Computed values

compound	symmetry	system	method	remark	result	measured
orthorhombic OsPAs	Pmn21, orthorhombic	under 2 GPa	DFT-PBE	without LO-TO splitting	maximum zone-center phonon frequency (no LO-TO splitting) 472 cm⁻¹	-
rhombohedral Y4AlN5	R-3m, rhombohedral	-	PET-MAD-S 1.6 (machine-learned potential)	-	GH 90.53 GPa; Young's modulus E in the Hill approximation 229.1 GPa; elastic stiffness coefficient c11 278.6 GPa; elastic stiffness coefficient c12 126.4 GPa; elastic stiffness coefficient c13 77.73 GPa; elastic stiffness coefficient c33 343.7 GPa	-
orthorhombic ZrO2	Pnma, orthorhombic	-	DFT-PBEsol	-	D_calc 3.244 g cm⁻³; nearest-neighbor distance averaged over all atoms 1.993 angstrom; lattice parameter along the a axis 6.498 angstrom; b-axis lattice constant 4.007 angstrom; lattice constant c 9.689 angstrom; d_min(Zr–any atom) 1.951 angstrom	ZrO2 (phase not stated): density 5.9 g/cm³ (ceramic, printed as specific gravity)
monoclinic Ge2SSe	P21/m, monoclinic	-1.6% uniaxial strain parallel to [100]	rev-vdW-DF2	-	CBM effective mass 0.25 mₑ	-
tetragonal Al2GaBAs4	P-42m, tetragonal	under biaxial strain of +1.2% in the (001) plane	GFN1-xTB (tight binding)	-	volume 20.0 Å3/atom	-
Ti3Hf2C2N3	I4/mmm	+2.4% biaxial strain in the (001) plane	PET-OMat-S (machine-learned potential)	-	strain energy Es 20.17 meV per atom; average in-plane stress (tensile positive) 11.66 GPa	-
monoclinic VSnS4	C2/m, monoclinic	-	DFT (LDA)	-	net magnetization 0.00 Bohr magnetons per atom	-
Sn2SiGeO8	Pmmm	+0.5% biaxial strain in the (001) plane	DFT-PBEsol	-	longest Sn–X distance (X = first-shell neighbor) 2.065 angstrom; relative change in the (001) interplanar spacing -0.184 %	-